formula, space group, method, result
Be3N2, P63/mmc, r2SCAN+D4, εs 17.2
BaZnOTe, P3m1, DFT-PBEsol, CBM effective mass 0.16 m0